Simulation summary

rev-vdW-DF2//r2SCAN+rVV10 run on bare Mo(110), reaction acetone → C3H5O* + H* (by C-H scission), 1.12 nm² cell (remark: r2SCAN+rVV10 missed its lab check on barriers) finished: saddle-point energy relative to the isolated reactants = -1.49 eV
LDA on r2SCAN+rVV10 geometries run on substitutional Na on the Pb site at the 180° domain wall lying in the (100) plane of tetragonal PbTiO3, coherently strained on SrTiO3, defect in the -1 charge state at (0, 0, 0) of the non-polar reference cell, areal defect density on the wall 1/65 Å⁻², flat-wall migration (remark: not checked against measurements; uncorrected for its images' field, which can attract the wall; may not be converged with the cell's length) finished: activation energy of the single wall step that crosses the defect, taken in the easier direction = 0.297 eV, migration barrier for the domain-wall step through the defect, harder direction = 0.390 eV, overall energy barrier for the domain wall to pass the defect, easier direction = 0.464 eV, highest overall energy barrier for domain-wall motion past the defect in the harder direction = 0.465 eV
HSE06 on r2SCAN geometries run on a-InGaZnO (In:Ga:Zn = 1:1:2), O atom (bonded to 2 Ga and 2 Zn; 3.40 Å from the defect) at interstitial H (charge -1; as H on metal; nearest metals Zn at 1.6 Å, Zn at 1.9 Å, Zn at 2.6 Å, Ga at 2.8 Å and Zn at 3.2 Å) (remark: such values missed their lab check; a learned potential made the glass; usually not the lowest form at this charge) finished: C_Q(¹⁷O) = -2.04 MHz
hybrid DFT (HSE06) run on Si4O5N2 on (001) silicon, Si dangling bond (backed by three Si, a model of the Pb1 centre) near the interface, 1.0 Å into the Si from interface 2, total charge 0, reaction: Si-H + H′2 → Si-H′ + HH′ (remark: one path at one site in one model; this method missed its lab check) finished: forward reaction barrier = 3.29 eV, reverse activation energy = 3.29 eV, reaction energy, ΔE = 0.00 eV
DFT (r2SCAN) run on CsCl-type RuAl(110) / about 10 Å of melt-quenched Ta3SiN2 / CsCl-type RuAl(110) junction, energetically most favorable of 3 small supercell samples, bottom-to-top layer order, in-plane alignment with close-packed rows parallel (remark: a learned potential made the glass) finished: net Bader charge on the lower RuAl per unit interface area = -2.5 e/nm², Bader charge per area on the Ta3SiN2 (positive = electron deficit) = 4.9 e/nm², Q_Bader/A of the upper RuAl = -2.4 e/nm²
optB88-vdW//rev-vdW-DF2 run on cyclo[C(CCH)CCHCHCH] adsorbed on Ni/Si-terminated NiSi(111) (remark: the same calculation in rev-vdW-DF2 missed its lab check) finished: ΔE_form (ref. CH4(g) and H2(g)) = 7.72 eV
DD-r2SCAN run on monoclinic HfO2 [P2_1/c, #14], hafnium vacancy (VHf), spin-polarized, total moment 1 μB at charge state -1 and 0 μB at charge state -2, not the lowest-energy structure but a metastable one at charge state -1 (remark: one charge is never the lowest (negative U)) finished: (-/2-) charge transition level above the VBM = 2.45 eV, (-/2-) charge transition level below the CBM = 4.13 eV
r2SCAN+rVV10 run on clean silicon (001) 2×1 surface under an equibiaxial in-plane strain of −1.5%, reaction As (second layer) + Si (top layer) → As (top layer) + Si (second layer) (direct exchange between the top two layers; the two bonded atoms swap places directly, with no adatom or vacancy to help), surface supercell of 2.29 nm² (remark: not checked against measurements) finished: barrier height = 1.07 eV, reverse activation energy = 2.12 eV